Calculated properties

Crystal & Case & Theory & Remark & Result \\
\hline
isolated neutral Si–W diatomic system & collision: head-on, energy: CM frame, electronic state: lowest found & scalar-relativistic r2SCAN & not checked against measurements; lacks spin-orbit coupling, which matters here & distance of closest approach r_0 at E = 1 eV 1.750 angstrom; distance of closest approach r_0 at E = 3 eV 1.673 angstrom; distance of closest approach r_0 at E = 10 eV 1.511 angstrom; distance of closest approach r_0 at E = 30 eV 1.299 angstrom; distance of closest approach r_0 at E = 100 eV 1.035 angstrom \\
isolated neutral Ti–Ta diatomic system & collision: head-on, energy: CM frame, electronic state: lowest found & scalar-relativistic CCSD(T) & not checked against measurements; lacks spin-orbit coupling, which matters here; less sure, as one determinant describes the pair poorly & distance of closest approach r_0 at E = 1 eV 1.677 angstrom; distance of closest approach r_0 at E = 3 eV 1.604 angstrom \\
isolated neutral Ti–Sr diatomic system & collision: head-on, energy: CM frame, electronic state: lowest found & scalar-relativistic MP2 & not checked against measurements; less sure, as one determinant describes the pair poorly & distance of closest approach r_0 at E = 1 eV 2.578 angstrom \\
an isolated pair of neutral V and Rb atoms & lowest electronic state found, head-on collision, by centre-of-mass energy & scalar-relativistic CCSD(T) & not checked against measurements & distance of closest approach r_0 at E = 10 eV 1.638 angstrom; distance of closest approach r_0 at E = 30 eV 1.357 angstrom; distance of closest approach r_0 at E = 100 eV 1.059 angstrom; distance of closest approach r_0 at E = 300 eV 0.811 angstrom; distance of closest approach r_0 at E = 1000 eV 0.565 angstrom; distance of closest approach r_0 at E = 3000 eV 0.3898 angstrom \\
isolated neutral H–Na diatomic system & collision: head-on, energy: CM frame, electronic state: lowest found & scalar-relativistic PBE0 & not checked against measurements & distance of closest approach r_0 at E = 1000 eV 0.0943 angstrom \\
an isolated pair of neutral Al and Hg atoms & lowest electronic state found, head-on collision, by centre-of-mass energy & scalar-relativistic CCSD(T) & not checked against measurements & distance of closest approach r_0 at E = 1 eV 2.133 angstrom; distance of closest approach r_0 at E = 3 eV 1.912 angstrom; distance of closest approach r_0 at E = 10 eV 1.625 angstrom; distance of closest approach r_0 at E = 30 eV 1.349 angstrom; distance of closest approach r_0 at E = 100 eV 1.062 angstrom; distance of closest approach r_0 at E = 300 eV 0.816 angstrom \\
isolated neutral Sc–Pd diatomic system & collision: head-on, energy: CM frame, electronic state: lowest found & scalar-relativistic PBE0 & not checked against measurements & distance of closest approach r_0 at E = 1 eV 1.685 angstrom; distance of closest approach r_0 at E = 3 eV 1.608 angstrom; distance of closest approach r_0 at E = 10 eV 1.456 angstrom; distance of closest approach r_0 at E = 30 eV 1.266 angstrom; distance of closest approach r_0 at E = 100 eV 1.023 angstrom; distance of closest approach r_0 at E = 300 eV 0.806 angstrom \\
isolated neutral Ge–Hf diatomic system & collision: head-on, energy: CM frame, electronic state: lowest found & scalar-relativistic Hartree-Fock & not checked against measurements & distance of closest approach r_0 at E = 300 eV 0.888 angstrom; distance of closest approach r_0 at E = 1000 eV 0.662 angstrom; distance of closest approach r_0 at E = 3000 eV 0.4854 angstrom \\
isolated neutral Be–Rb diatomic system & collision: head-on, energy: CM frame, electronic state: lowest found & scalar-relativistic CCSD(T) & not checked against measurements & distance of closest approach r_0 at E = 1000 eV 0.3398 angstrom; distance of closest approach r_0 at E = 3000 eV 0.1984 angstrom \\
isolated neutral N–Ge diatomic system & collision: head-on, energy: CM frame, electronic state: lowest found & scalar-relativistic LDA & not checked against measurements & distance of closest approach r_0 at E = 1 eV 1.272 angstrom; distance of closest approach r_0 at E = 3 eV 1.233 angstrom; distance of closest approach r_0 at E = 10 eV 1.139 angstrom; distance of closest approach r_0 at E = 30 eV 0.993 angstrom; distance of closest approach r_0 at E = 100 eV 0.774 angstrom; distance of closest approach r_0 at E = 300 eV 0.566 angstrom \\
an isolated pair of neutral Ru and Cs atoms & lowest electronic state found, head-on collision, by centre-of-mass energy & scalar-relativistic LDA & not checked against measurements & distance of closest approach r_0 at E = 1000 eV 0.716 angstrom; distance of closest approach r_0 at E = 3000 eV 0.517 angstrom \\
isolated neutral Tc–In diatomic system & collision: head-on, energy: CM frame, electronic state: lowest found & scalar-relativistic Hartree-Fock & not checked against measurements & distance of closest approach r_0 at E = 1000 eV 0.703 angstrom; distance of closest approach r_0 at E = 3000 eV 0.502 angstrom \\
an isolated pair of neutral Mn and Zr atoms & lowest electronic state found, head-on collision, by centre-of-mass energy & scalar-relativistic LDA & not checked against measurements & distance of closest approach r_0 at E = 1 eV 1.464 angstrom; distance of closest approach r_0 at E = 3 eV 1.424 angstrom; distance of closest approach r_0 at E = 10 eV 1.330 angstrom; distance of closest approach r_0 at E = 30 eV 1.188 angstrom; distance of closest approach r_0 at E = 100 eV 0.986 angstrom; distance of closest approach r_0 at E = 300 eV 0.793 angstrom \\
single gas-phase pair of neutral Cs atoms & collision: head-on, energy: CM frame, electronic state: lowest found & scalar-relativistic MP2 & not checked against measurements & distance of closest approach r_0 at E = 1 eV 2.972 angstrom; distance of closest approach r_0 at E = 3 eV 2.592 angstrom; distance of closest approach r_0 at E = 10 eV 2.178 angstrom; distance of closest approach r_0 at E = 30 eV 1.806 angstrom; distance of closest approach r_0 at E = 100 eV 1.403 angstrom; distance of closest approach r_0 at E = 300 eV 1.057 angstrom \\
an isolated pair of neutral Cl and Fe atoms & lowest electronic state found, head-on collision, by centre-of-mass energy & scalar-relativistic Hartree-Fock & not checked against measurements & distance of closest approach r_0 at E = 1 eV 1.692 angstrom; distance of closest approach r_0 at E = 3 eV 1.623 angstrom; distance of closest approach r_0 at E = 10 eV 1.448 angstrom; distance of closest approach r_0 at E = 30 eV 1.198 angstrom; distance of closest approach r_0 at E = 100 eV 0.908 angstrom; distance of closest approach r_0 at E = 300 eV 0.694 angstrom \\
an isolated pair of neutral Ti and Mn atoms & lowest electronic state found, head-on collision, by centre-of-mass energy & scalar-relativistic PBE0 & not checked against measurements & distance of closest approach r_0 at E = 1000 eV 0.504 angstrom; distance of closest approach r_0 at E = 3000 eV 0.3375 angstrom \\
an isolated pair of neutral Br and Pb atoms & lowest electronic state found, head-on collision, by centre-of-mass energy & scalar-relativistic CCSD(T) & not checked against measurements & distance of closest approach r_0 at E = 300 eV 0.965 angstrom; distance of closest approach r_0 at E = 1000 eV 0.715 angstrom; distance of closest approach r_0 at E = 3000 eV 0.520 angstrom \\
isolated neutral Ge–Ir diatomic system & collision: head-on, energy: CM frame, electronic state: lowest found & scalar-relativistic r2SCAN & not checked against measurements & distance of closest approach r_0 at E = 300 eV 0.900 angstrom; distance of closest approach r_0 at E = 1000 eV 0.670 angstrom; distance of closest approach r_0 at E = 3000 eV 0.4964 angstrom \\
isolated neutral N–Ne diatomic system & collision: head-on, energy: CM frame, electronic state: lowest found & scalar-relativistic MP2 & not checked against measurements & distance of closest approach r_0 at E = 1 eV 1.880 angstrom; distance of closest approach r_0 at E = 3 eV 1.593 angstrom; distance of closest approach r_0 at E = 10 eV 1.121 angstrom; distance of closest approach r_0 at E = 30 eV 0.840 angstrom; distance of closest approach r_0 at E = 100 eV 0.613 angstrom; distance of closest approach r_0 at E = 300 eV 0.4364 angstrom \\
isolated neutral Mg–Rb diatomic system & collision: head-on, energy: CM frame, electronic state: lowest found & scalar-relativistic LDA & not checked against measurements & distance of closest approach r_0 at E = 1000 eV 0.4868 angstrom; distance of closest approach r_0 at E = 3000 eV 0.3177 angstrom \\
isolated neutral Mn–Os diatomic system & collision: head-on, energy: CM frame, electronic state: lowest found & scalar-relativistic MP2 & not checked against measurements; lacks spin-orbit coupling, which matters here; far from CCSD(T), as second order isn't enough & distance of closest approach r_0 at E = 30 eV 1.259 angstrom \\
an isolated pair of neutral Ne and La atoms & lowest electronic state found, head-on collision, by centre-of-mass energy & scalar-relativistic CCSD(T) & not checked against measurements & distance of closest approach r_0 at E = 1 eV 2.215 angstrom; distance of closest approach r_0 at E = 3 eV 1.900 angstrom; distance of closest approach r_0 at E = 10 eV 1.584 angstrom; distance of closest approach r_0 at E = 100 eV 0.974 angstrom; distance of closest approach r_0 at E = 300 eV 0.747 angstrom; distance of closest approach r_0 at E = 1000 eV 0.510 angstrom \\
isolated neutral La–Lu diatomic system & collision: head-on, energy: CM frame, electronic state: lowest found & scalar-relativistic r2SCAN & not checked against measurements & distance of closest approach r_0 at E = 300 eV 0.993 angstrom; distance of closest approach r_0 at E = 1000 eV 0.745 angstrom; distance of closest approach r_0 at E = 3000 eV 0.552 angstrom \\
isolated neutral Al–Ta diatomic system & collision: head-on, energy: CM frame, electronic state: lowest found & scalar-relativistic MP2 & not checked against measurements; lacks spin-orbit coupling, which matters here & distance of closest approach r_0 at E = 10 eV 1.568 angstrom; distance of closest approach r_0 at E = 30 eV 1.307 angstrom; distance of closest approach r_0 at E = 100 eV 1.030 angstrom \\
isolated neutral Pt–Hg diatomic system & collision: head-on, energy: CM frame, electronic state: lowest found & scalar-relativistic ωB97M-V & not checked against measurements; lacks spin-orbit coupling, which matters here & distance of closest approach r_0 at E = 1 eV 2.120 angstrom; distance of closest approach r_0 at E = 3 eV 2.000 angstrom; distance of closest approach r_0 at E = 10 eV 1.800 angstrom; distance of closest approach r_0 at E = 30 eV 1.572 angstrom; distance of closest approach r_0 at E = 100 eV 1.296 angstrom \\
single gas-phase pair of neutral Rb atoms & collision: head-on, energy: CM frame, electronic state: lowest found & scalar-relativistic CCSD(T) & not checked against measurements & distance of closest approach r_0 at E = 1000 eV 0.630 angstrom; distance of closest approach r_0 at E = 3000 eV 0.4473 angstrom \\
an isolated pair of neutral Cr and Ru atoms & lowest electronic state found, head-on collision, by centre-of-mass energy & scalar-relativistic CCSD(T) & not checked against measurements; less sure, as one determinant describes the pair poorly & distance of closest approach r_0 at E = 1 eV 1.554 angstrom; distance of closest approach r_0 at E = 3 eV 1.492 angstrom; distance of closest approach r_0 at E = 10 eV 1.371 angstrom; distance of closest approach r_0 at E = 30 eV 1.212 angstrom \\
isolated neutral Y–Mo diatomic system & collision: head-on, energy: CM frame, electronic state: lowest found & scalar-relativistic CCSD(T) & not checked against measurements; less sure, as one determinant describes the pair poorly & distance of closest approach r_0 at E = 1 eV 1.846 angstrom \\
an isolated pair of neutral V and Fe atoms & lowest electronic state found, head-on collision, by centre-of-mass energy & scalar-relativistic r2SCAN & not checked against measurements; r2SCAN's free V atom has a configuration that isn't the lowest in CCSD(T) & distance of closest approach r_0 at E = 1 eV 1.400 angstrom; distance of closest approach r_0 at E = 3 eV 1.340 angstrom; distance of closest approach r_0 at E = 10 eV 1.226 angstrom; distance of closest approach r_0 at E = 30 eV 1.078 angstrom; distance of closest approach r_0 at E = 100 eV 0.875 angstrom \\
isolated neutral Ga–Ir diatomic system & collision: head-on, energy: CM frame, electronic state: lowest found & scalar-relativistic PBE0 & not checked against measurements; lacks spin-orbit coupling, which matters here & distance of closest approach r_0 at E = 1 eV 1.785 angstrom; distance of closest approach r_0 at E = 3 eV 1.716 angstrom; distance of closest approach r_0 at E = 10 eV 1.573 angstrom; distance of closest approach r_0 at E = 30 eV 1.374 angstrom; distance of closest approach r_0 at E = 100 eV 1.121 angstrom \\
an isolated pair of neutral Y and Rh atoms & lowest electronic state found, head-on collision, by centre-of-mass energy & scalar-relativistic MP2 & not checked against measurements; less sure, as one determinant describes the pair poorly & distance of closest approach r_0 at E = 30 eV 1.331 angstrom; distance of closest approach r_0 at E = 1000 eV 0.671 angstrom \\
isolated neutral O–Cd diatomic system & collision: head-on, energy: CM frame, electronic state: lowest found & scalar-relativistic CCSD(T) & not checked against measurements & distance of closest approach r_0 at E = 1000 eV 0.4596 angstrom; distance of closest approach r_0 at E = 3000 eV 0.2974 angstrom \\